{"compound": "Li₇TaO₆", "space_group": "R3", "system": "+2.25% [0001]/[112̄0] shear strain", "method": "HSE06", "average nearest-neighbor distance ⟨dNN⟩ [Å]": 1.913, "minimum first-shell coordination distance d_min of Li [Å]": 1.850, "maximum first-shell Li–neighbour separation r_max [Å]": 2.077}
{"compound": "Sc2Cr2CSi2", "space_group": "C2/m", "system": "+3% uniaxial strain along [001], other dimensions held", "method": "r²SCAN", "average nearest-neighbor distance ⟨dNN⟩ [Å]": 2.170, "minimum first-shell coordination distance d_min of Cr [Å]": 1.883, "maximum first-shell Cr–neighbour separation r_max [Å]": 1.883}